Calculated properties

## a Wulff-shaped particle of tetragonal (P42/nmc) Hf0.5Zr0.5O2, bare, from bulk and surface energies alone
r2SCAN on r2SCAN+rVV10 geometries results
remark: the same calculation in r2SCAN+rVV10 missed its lab check; rough under about 2 nm
equivalent sphere diameter below which it is more stable than the monoclinic (P21/c) phase (at that phase's density): 1.0 nm

## Wulff-shaped particle of cubic (Fm-3m) HfO2, bare, from bulk and surface energies alone
one-shot HSE06 on r2SCAN+rVV10 orbitals and geometries results
remark: the same calculation in r2SCAN+rVV10 missed its lab check; rests on films that keep their phase only while their symmetry is held; rough under about 2 nm
equivalent sphere diameter below which it is more stable than the monoclinic (P21/c) phase (at that phase's density): 1.7 nm

## Wulff-shaped particle of cubic P-43m ZrO2, bare, from bulk and surface energies alone
r2SCAN+rVV10 results
remark: this method missed its lab check; rests on films that keep their phase only while their symmetry is held; rough under about 2 nm
equivalent sphere diameter below which it is more stable than the monoclinic (P21/c) phase (at that phase's density): 1.2 nm